Calculated properties

GaAl2N3 (No. 164), [11-20] axis strained uniaxially by -1% / r2SCAN / volume: 8.6 Å³/atom